DFT results

clean Ru(0001), reaction RuO4 → RuO3* + O* at a full inhibitor layer of iodoethane (bound by EtI → C2H4* + I* + ½ H2; 2.5 per nm²), less one molecule per cell,, supercell area of 1.57 nm² by optB88-vdW//r²SCAN+rVV10 (remark: not checked against measurements) -> apparent activation energy relative to the separated reactants -4.87 eV, change in transition-state energy on inhibition, inhibited minus uninhibited, most favourable site on each surface -0.31 eV
amorphous In-Ga oxide (In:Ga = 3:1), O atom (bonded to 3 In and 1 Ga at 1.91 to 2.28 Å), defect-free, quenched sample 2 by HSE06 on r²SCAN geometries (remark: such values missed their lab check; a learned potential made the glass) -> ¹⁷O quadrupole coupling constant (C_Q) 3.04 MHz
fcc nickel, Ge substitutional by RPBE (remark: this method missed its lab check) -> triply degenerate eigenvalue of the elastic dipole tensor (> 0 for dilatation of the crystal) 2.4 eV
the gas-phase dissociative electron attachment e⁻ + GeI → Ge + I⁻ by ωB97M-V//ωB97X-D3(BJ) (remark: not checked against measurements; an atom's spin-orbit lowering may be too small) -> thermochemical threshold at 0 K -0.15 eV
polar orthorhombic (space group No. 29) Hf0.5Zr0.5O2 co-substituted with Gd (6.25% of cation sites) and Ge (3.12% of cation sites) plus compensating O-site vacancies (1.56% of O sites), stress-free boundary conditions, one quasirandom Zr15Hf14Gd2GeO63 simulation cell, whole-cell polarization switching that swaps polar and spacer layers by r²SCAN (remark: not checked against measurements) -> ferroelectric switching energy barrier 36.4 meV per formula unit, ΔE(reversed − initial), same dopant site occupancy 22.4 meV per formula unit, half of the polarisation reversal 2P_s along the c-axis 44.0 μC/cm²
hydroxyl-terminated α-Al2O3(0001) at a bridging OH coverage of 15.3 nm⁻², F atom (in HF, which has no bond to the surface; bonded to H; accepting 2 H bonds from O, donating an H bond to O) of reacted F2 (split into F (on O) and HF (with H from the slab, with no bond to the surface)), 0.73 nm⁻² coverage by r²SCAN on r²SCAN+rVV10 geometries (remark: other products may be lower) -> F Bader charge (ground state) -0.82 e, QTAIM charge of F in the presence of the core hole, including the hole's charge 0.01 e, adsorbate's uptake of Bader electrons in response to core ionisation (overstates the charge transfer) 0.18
hydrogenated amorphous silicon carbonitride (a-SiCN:H, 39 at.% H, Si36N22C28H54 cell), reaction Si-C + NH3 → Si-NH2 + H-C of one molecule with one Si-C bond, single typical site: bond length 1.85 Å, Si under attack with 1 N and 3 C neighbors, departing C with 1 H and 3 Si neighbors and angles to the bond of 104°, 111° and 116° by r²SCAN+rVV10 (remark: not checked against measurements; the glass is a bond-switching model) -> reactant complex energy with respect to the isolated molecule and the empty glass -0.38 eV
(10-14) MgCl2, reaction Mg* + 2 Cl* + 2 CH3CN(g) → Mg vacancy + MgCl2(CH3CN)2(g) at a top Mg atom (originally bonded to 5 Cl), cell area 1.56 nm² by RPBE//r²SCAN+rVV10 (remark: not checked against measurements) -> energy of the overall reaction per atom removed 0.53 eV
sinoite (disilicon dinitride oxide), substitutional F on the O site next to antisite N on the O sublattice, charge 0, Cs symmetry, local vibrational mode: the 2nd highest of 2, in a phonon gap by r²SCAN (remark: its lab check passed, but had no case like this; may lie within the host's longitudinal optical band) -> ν_harm 800 cm⁻¹, harmonic wavenumber after ¹⁴N → ¹⁵N isotopic substitution at the defect N atom 796 cm⁻¹
polar orthorhombic (Pca21) Hf0.5Zr0.5O2 with Dy on 6.25% of the cation sites and compensating vacancies on 1.56% of the O sites, cell and ions relaxed to zero stress, single Hf15Zr15Dy2O63 SQS cell by r²SCAN+rVV10 (remark: not checked against measurements) -> bulk modulus K (VRH) 213 GPa, isotropic aggregate shear modulus, (G_V + G_R)/2 105 GPa
gas-phase dissociative electron attachment e⁻ + SiMe3(CH2Ph) → SiMe2(CH2Ph)⁻ + CH3 by B2GP-PLYP-D3(BJ)//ωB97X-D3(BJ) (remark: not checked against measurements) -> thermochemical threshold at 0 K 2.77 eV
diamond cubic Si (Fd-3m), As on Si's site next to Zn on Si's site, charge 0, spin 1/2, about Cs symmetry, nucleus: Si with 4 Si at 2.35 to 2.36 Å, 3.81 Å from the atom with the most spin, mean of 2 alike, the lower in isotropic coupling's size of 2 such by PBEsol on HSE06 geometries -> atomic spin population (Voronoi partitioning) 0.014 electrons
CaF2 (Fm-3m), vacancy of Ca next to interstitial F, charge -1, atom: F with 1 F at 1.43 Å and 3 Ca at 2.73 to 2.74 Å, bonded to the defect's own F by r²SCAN ΔSCF (remark: such values missed their lab check, which had only other elements) -> F 1s BE shift due to initial-state effects, relative to the perfect lattice 4.66 eV
the gas-phase reaction WEt6 + NH3 → WEt5(NH2) + C2H6 by transition-state theory on r²SCAN-D4//PBE0-D3(BJ) (remark: not checked against measurements; the barrier from the reactants' complex may be much higher) -> base-10 logarithm of the per-molecule reaction rate in s⁻¹ at 200 °C and p(co-reactant) = 100 Pa -4.6, base-10 logarithm of the per-molecule reaction rate in s⁻¹ at 300 °C and p(co-reactant) = 100 Pa -3.4, base-10 logarithm of the per-molecule reaction rate in s⁻¹ at 400 °C and p(co-reactant) = 100 Pa -2.5
gaseous ZrCl(NMe2)2⁻, singlet, anion of: chlorobis(dimethylamido)zirconium by B2GP-PLYP-D3(BJ)//ωB97X-D3(BJ) -> singlet–triplet splitting ΔE_ST (triplet minus singlet, no ZPE) 0.44 eV
gaseous VO2Cl, name: chlorodioxovanadium by ωB97X-D3(BJ) -> ω_1 (harmonic, 6 modes in ascending order) 105 cm⁻¹, ω_2 (harmonic, 6 modes in ascending order) 189 cm⁻¹, ω_3 (harmonic, 6 modes in ascending order) 348 cm⁻¹, ω_4 (harmonic, 6 modes in ascending order) 517 cm⁻¹, ω_5 (harmonic, 6 modes in ascending order) 1123 cm⁻¹, ω_6 (harmonic, 6 modes in ascending order) 1140 cm⁻¹
the gas-phase dissociative ionization e⁻ + RuF(CO) → Ru(CO)⁺ + F + 2 e⁻ by CCSD(T)//ωB97X-D3(BJ) (remark: not checked against measurements) -> thermochemical threshold at 0 K 11.93 eV
TiCpCl adsorbed on Si-terminated C54-TiSi2(111) precovered with 8.8 Si per nm², 1.36 nm² cell by rev-vdW-DF2 (remark: this method missed its lab check on clean surfaces) -> E_form using solid Ti and CH4, HCl and H2 gases as references 2.10 eV, change in adsorption energy relative to the clean surface (positive = weaker binding) -0.12 eV
aqueous [TiF4(H2O)2], octahedral, singlet by B3LYP-D4/C-PCM with no outer waters -> shortest Ti–F bond distance 1.796 Å, length of the longest titanium–fluorine bond 1.825 Å, Ti–O(water) bond distance 2.183 Å
gas-phase dissociative electron attachment e⁻ + MoO(acac)2 → Mo(acac)2⁻ (rearranged) + O, acac: acetylacetonato by ωB97M-V//ωB97X-D3(BJ) (remark: not checked against measurements; a ground state's spin is unsure) -> thermochemical threshold at 0 K 5.55 eV
gas-phase ion-pair formation e⁻ + ZrCl3(NMe2) → ZrCl3⁻ + NMe2⁺ + e⁻ by ωB97M-V//ωB97X-D3(BJ) (remark: not checked against measurements; a ground state's spin is unsure; the ion is taken intact, though it has a lower isomer) -> thermochemical threshold at 0 K 11.22 eV
MFM capacitor at V = 0 (film: Pca21 Hf0.5Zr0.5O2 (111), both electrodes: Ru (0001)), 4 cation planes thick, ordered alloy, hcp Ru strained to fit the film, abrupt single-domain model, polarization counted from cubic fluorite, at the interface that the polarization points away from by r²SCAN+rVV10 (remark: not checked against measurements) -> surface density of contacts between the film's O and the electrode's Ru 11.0 per nm², minimum distance between O in the film and Ru in the electrode 1.98 Å, average O(film)–Ru(electrode) bond length 2.18 Å, surface density of contacts between the film's Zr and the electrode's Ru 17.7 per nm², minimum distance between Zr in the film and Ru in the electrode 2.98 Å, average Zr(film)–Ru(electrode) bond length 3.45 Å
an isolated pair of neutral S and Mn atoms, lowest electronic state found, classical scattering by the repulsive part of the potential, by centre-of-mass energy by scalar-relativistic r²SCAN (remark: not checked against measurements) -> momentum-transfer cross section at 100 eV 3.00 Å², momentum-transfer cross section at 300 eV 1.81 Å², momentum-transfer cross section at 1000 eV 0.898 Å², momentum-transfer cross section at 3000 eV 0.412 Å²
H-loss channel forming S(O)H⁻ in DEA to gaseous S(O)H2 by r²SCAN-D4//ωB97X-D3(BJ) (remark: not checked against measurements) -> thermochemical threshold at 0 K 1.21 eV